Calculated properties

With r2SCAN, we obtain for the point defect Zn_Nb in D022 niobium trialuminide (1 in 9) a unit cell dimension a of 3.858 Å, a unit cell dimension c of 8.501 Å, an average distance from the dopant site to its 12 nearest neighbors of 2.831 Å and a relative variation of the volume per atom of 0.341 %.
Calculations on the point defect Mg_Bi in demicheleite-(Cl) (bismuth sulfochloride) (25% Mg) with r2SCAN+D3(BJ) yield a unit cell dimension a of 8.384 Å, a unit-cell edge length b of 3.940 Å, a unit cell dimension c of 9.155 Å, an average distance from the dopant site to its 5 nearest neighbors of 2.566 Å and a relative variation of the volume per atom of -2.748 %.
Calculations on the point defect Si_As (6-fold site) in a sheet of arsenic triselenide (25% Si) with r2SCAN yield a unit cell dimension a of 3.733 Å, a unit-cell edge length b of 9.385 Å, a distance between the outermost atomic planes of 5.702 Å, an average distance from the dopant site to its 6 nearest neighbors of 2.532 Å and a relative change in area per atom of -3.361 %.
Calculations on CdHgS2 [Fdd2] with HSE06 yield a unit cell dimension a of 8.352 Å, a unit-cell edge length b of 8.354 Å, a unit cell dimension c of 11.84 Å, a D_calc of 6.065 g cm⁻³, a nearest-neighbor distance averaged over all atoms of 2.555 Å and an average bond length from S to its 4 closest atoms of 2.560 Å.
With r2SCAN, we obtain for the point defect Sb_Te (site 2 of 4) in Cd5ZnSe2Te4 [No. 156] (1 in 16) a unit cell dimension a of 4.470 Å, a unit cell dimension c of 22.11 Å, an average distance from the dopant site to its 4 nearest neighbors of 2.724 Å and a relative variation of the volume per atom of -0.141 %.
Calculations on Al substituting for Fe in Fe3Se4 [R-3] (1 in 12) with PBEsol yield a unit cell dimension a of 9.023 Å, a unit cell dimension c of 10.25 Å, an average distance from the dopant site to its 9 nearest neighbors of 2.566 Å and a relative variation of the volume per atom of 1.465 %.
Calculations on S substituting for F in Cs3H2F [I4/mmm] (1 in 5) with r2SCAN yield a unit cell dimension a of 4.481 Å, a unit cell dimension c of 18.77 Å, an average distance from the dopant site to its 6 nearest neighbors of 3.373 Å and a relative variation of the volume per atom of 4.428 %.
Calculations on NaTi2Cl6 [P-31m] with r2SCAN yield a unit cell dimension a of 6.225 Å and a unit cell dimension c of 6.289 Å.
Calculations on the point defect Au_Rh in Zr5Rh2Pt [No. 69] (1 in 8) with r2SCAN yield a unit cell dimension a of 9.269 Å, a unit-cell edge length b of 9.961 Å, a unit cell dimension c of 13.80 Å, an average distance from the dopant site to its 9 nearest neighbors of 2.868 Å and a relative variation of the volume per atom of 0.777 %.
Calculations on La6GeSe5 [No. 12] with r2SCAN yield a unit cell dimension a of 7.523 Å, a unit-cell edge length b of 13.03 Å, a unit cell dimension c of 7.530 Å, a D_calc of 6.206 g cm⁻³, a nearest-neighbor distance averaged over all atoms of 3.039 Å and a conventional unit-cell parameter β of 109.5 degrees.
With r2SCAN, we obtain for the point defect In_Ru in calcium ruthenium trioxide [No. 63] (1 in 6) a unit cell dimension a of 3.143 Å, a unit-cell edge length b of 9.833 Å, a unit cell dimension c of 7.325 Å, an average distance from the dopant site to its 6 nearest neighbors of 2.136 Å and a relative variation of the volume per atom of 2.338 %.
With r2SCAN, we obtain for the point defect Pb_Bi (6-fold site) in pilsenite (Bi4Te3) (1 in 16) a unit cell dimension a of 4.459 Å, a unit cell dimension c of 43.78 Å, an average distance from the dopant site to its 6 nearest neighbors of 3.236 Å and a relative variation of the volume per atom of -0.132 %.